First-principles data

PdPtAu7 (P-31m)
functional: MS2
density of electronic states g(E) within roughly 0.4 eV on either side of the Fermi level: 0.408 states/eV per atom

Hf$_{5}$Pd (Cmmm, No. 65), +0.5% [100] uniaxial strain
functional: r2SCAN
average volume per atom: 20.7 A^3/atom

PbSrAsSbO$_{6}$ (F$\bar{4}$3m, No. 216)
functional: HSE06
conduction-band effective mass: 0.26 m_0

As2SSe2 (C2/m)
functional: LDA
spectral reflectance at 589 nm: 47.76 %
index of refraction n for 589 nm light: 4.505
absorption index k at 589 nm: 2.047
index of refraction n for 193 nm light: 1.097
absorption index k at 193 nm: 1.919
expt.: As2SSe2 (amorphous): refractive index = 2.7 (at 1550 nm)

Y$_{2}$ScGaO$_{6}$ (R$\bar{3}$, No. 148)
functional: B1WC
calculated E$_{g}$ (direct): 6.005 eV
median energy of optical transitions: 9.888 eV

karrooite (MgTi2O5) (Cmcm), +1.8% shear strain between [010] and [100]
functional: HSE06
calculated E$_{g}$ (direct): 4.495 eV
expt.: unstrained MgTi2O5 (Cmcm): band gap = 3.6 eV (298 K)

NaScSn$_{2}$O$_{6}$ (R3, No. 146)
functional: WC
remark: doubtful
directionally averaged hole effective mass (harmonic mean): 3.342 m_0

Ag$_{7}$Al (Fmmm, No. 69), [010]–[100] shear strain: +3%
functional: SG4
calculated bandgap: 0.00 eV

ordered Ga$_{0.25}$In$_{0.75}$N (C2/m, No. 12)
functional: PBEsol
calculated E$_{g}$ (direct): 0.335 eV

ordered PbS$_{0.2}$Te$_{0.4}$Se$_{0.4}$ (Imm2, No. 44), +0.5% [010] uniaxial strain
functional: PBEsol
average volume per atom: 30.0 A^3/atom

Tl$_{2}$FeSe$_{2}$ (Ibam, No. 72)
functional: HLE16
remark: not the ground state
highest spin magnetic moment among all atomic sites: 3.330 μB

WMoC (Pca2$_{1}$, No. 29), +0.8% [001] uniaxial strain
functional: r2SCAN
density of electronic states g(E) within roughly 0.4 eV on either side of the Fermi level: 0.502 states/eV per atom
strain-induced change in total energy: 0.949 meV/atom
applied uniaxial stress (σ > 0 for tension): 3.134 GPa

Ge2SeTe (R3m), R3m order with 55% unlike pairs
functional: r²SCAN+rVV10
ΔE relative to the R3m ordered structure (40% unlike pairs): 5.323 meV/atom

thiourea (CH$_{4}$N$_{2}$S) phase VI
functional: HSE06+D3
average volume per atom: 10.7 A^3/atom

BaCuSi$_{2}$ (Cmcm, No. 63)
functional: GAM
density of electronic states g(E) within roughly 0.2 eV on either side of the Fermi level: 0.423 states/eV per atom

CoPt (R$\bar{3}$m, No. 166), at 9 gigapascals
functional: PBEsol
calculated bandgap: 0.00 eV
expt.: CoPt (P4/mmm) at ambient pressure: band gap = 0 eV (metallic, no gap)